DFT results

## CsRbTlSb (space group Imm2, orthorhombic)
TM results
remark: doubtful: the gap is so narrow that the bands may be crossed or inverted
calculated direct gap Eg,dir: 0.705 eV

## Sn2MnTe4 (space group C2/m, monoclinic), (100)-oriented surface, d_slab = 13.5 Å
PBEsol results
mean nearest-neighbour distance: 2.801 Å
slab thickness d between the centres of the outermost atoms: 12.10 Å
minimum atomic pair distance r_min: 2.668 Å

## MgSc4AgZn2 (space group R-3m, rhombohedral), (11-20)-oriented surface, d_slab = 4.8 Å
r2SCAN results
mean nearest-neighbour distance: 2.776 Å
slab thickness d between the centres of the outermost atoms: 3.347 Å
minimum atomic pair distance r_min: 2.704 Å

## Eu3Bi2S4F4 (space group I4/mmm, tetragonal), sheet, 2-layer-thick film
rVV10 results
WF: 3.4 eV

## La2Pd3AuP4 (space group C222, orthorhombic), Te_{P} (site 2 of 3), substituted fraction x = 1/12
HSE06 results
remark: doubtful: it includes the strain energy of another functional's geometry
substitution energy: 1.2 eV

## L12 MnPd3, Pd_{Mn}×, periodic cell with 32 atoms
PBEsol results
electronic density of states near the Fermi level (within about 0.4 eV): 1.096 states/eV per atom
max. atomic spin moment ms: 4.003 Bohr magnetons

## Ba2Ir2BGe2 (space group C2/m, monoclinic), (010)-oriented surface, d_slab = 4.3 Å
r2SCAN+SOC results
remark: doubtful
electronic density of states near the Fermi level (within about 0.2 eV): 0.311 states/eV per atom

## Fr2Te3 (space group Cmc21, orthorhombic), (110)-oriented surface, d_slab = 13.9 Å
PBEsol results
ionization potential (IP): 4.0 eV

## Sr2CoCuP2 (space group P-6m2, hexagonal), (11-20)-oriented surface, d_slab = 3.9 Å
HSE06 results
ionization potential (IP): 3.8 eV

## CuAsTe3 (space group Cmc21), (110) surface, 12.4 Å film
HSE06 results
CBM depth below vacuum: 4.2 eV

## La2Pd3AuGa4 (space group P-4m2, tetragonal), V_{Ga}× (site 2 of 3), periodic cell with 30 atoms
r2SCAN results
average outward displacement of the defect's nearest neighbors: -0.099 Å
largest atomic shift in the host crystal: 0.150 Å

## Zr3NO (space group R-3), (0001) surface, 5.2 Å film
r2SCAN results
surface energy per unit area: 1.7 J m⁻²